Co(acac)2 + SiHCl3 → Co(SiCl3)(acac) + Hacac (gas-phase silylation) (Hacac: acetylacetone (enol), acac: acetylacetonate) was studied in ωB97X-D3(BJ), where its R_Co–O (reacting bond in reactant 1) equals 1.95 Å, its Co–O Mayer bond order in the first reactant (reacting bond) equals 0.97, its atomic charge of Co in the first reactant from Hirshfeld population analysis equals 0.43 e, its second reactant's reacting H–Si bond length equals 1.47 Å and its H–Si Mayer bond order in the second reactant (reacting bond) equals 0.94.